optB86b-vdW predicts that Ga4NAs3 in Cm, monoclinic has a mean density of states in a window of roughly ±0.4 eV centred on EF of 0.073 states/eV per atom. HSE predicts that Ta2PtCu3 in R-3m has a lowest zone-centre optic mode frequency (negative when imaginary) of 60.13 1/cm.